Calculated properties

[r2SCAN+rVV10] hydroxylated (0001) slab of hexagonal La2O3 (OH coverage: 10.0 nm⁻²), surface O atom (bonded to H and 2 La, and to Zn of the adsorbate; level with the adsorbate-free surface's top heavy atom; one of 3 alike) beside the adsorbed product of the step O-H* + ZnEt2 → O-ZnEt* + C2H6, coverage 0.83 per nm² (remark: one of several forms of this termination; the surface is metastable, as it has a lower form; the product may have lower forms): bond length O-H = 0.96 Å, shortest bond length O-La = 2.49 Å, longest bond length O-La = 2.59 Å, bond length O-Zn (to the adsorbate) = 2.04 Å
[r2SCAN+rVV10] hydroxyl-terminated α-Al2O3(0001) at a bridging OH coverage of 15.3 nm⁻², surface O atom (bonded to H and 2 Al, and to Ti of the adsorbate; donating 2 H bonds to O; 0.2 Å above the adsorbate-free surface's top heavy atom) beside intact adsorbed Ti(OMe)4, coverage 0.73 per nm²: bond length O-H = 0.98 Å, shortest bond length O-Al = 1.89 Å, longest bond length O-Al = 2.15 Å, bond length O-Ti (to the adsorbate) = 2.24 Å, shortest hydrogen-bond length from H to its acceptor (donated to O) = 2.04 Å
[r2SCAN+rVV10] low-cristobalite SiO2 (101) facet terminated by single silanols at 4.9/nm², surface O atom (bonded to H and Si, and to Hf of the adsorbate; level with the adsorbate-free surface's top heavy atom) beside the adsorbed product of the step O-Hf(OEt)3* → O-HfH(OEt)2* + MeCH=O (earlier: Hf(OEt)4 monomer binds at O-H and loses OEt as EtOH), coverage 0.61 per nm² (remark: the product may have lower forms): bond length O-H = 0.97 Å, bond length O-Si = 1.66 Å, bond length O-Hf (to the adsorbate) = 2.39 Å
[r2SCAN+rVV10] hydroxylated rutile SnO2(110) slab, 4.7 terminal OH and 4.7 μ-OH per nm², surface O atom (bonded to H and Sn, and to Ga of the adsorbate; donating an H bond to O; 0.1 Å above the adsorbate-free surface's top heavy atom) beside the adsorbed product of the step O-H* + GaMe3 → O-GaMe2* + CH4, coverage 0.78 per nm² (remark: the product may have lower forms): bond length O-H = 0.97 Å, bond length O-Sn = 2.10 Å, bond length O-Ga (to the adsorbate) = 2.03 Å, hydrogen-bond length from H to its acceptor (donated to O) = 2.20 Å
[r2SCAN+rVV10] hydroxylated wurtzite ZnO(0001), with 5.6 bridging OH per nm², surface O atom (bonded to H and 2 Zn; accepting an H bond from O; 0.2 Å above the adsorbate-free surface's top heavy atom) beside the adsorbed product of the step O-InEt2* + H2O → O-InEt(OH)* + C2H6 (earlier: InEt3 binds at O-H and loses Et as C2H6), coverage 0.92 per nm² (remark: the slab has an unscreened polarization field; the product may have lower forms): bond length O-H = 0.96 Å, shortest bond length O-Zn = 2.06 Å, longest bond length O-Zn = 2.08 Å, hydrogen-bond length from H to its acceptor (accepted from O) = 2.23 Å